DFT results

lithium magnesium zinc antimonide (Li2MgZnSb2) [P-4m2] was studied in HSE06, where its computed direct gap Eg^dir equals 1.54 eV.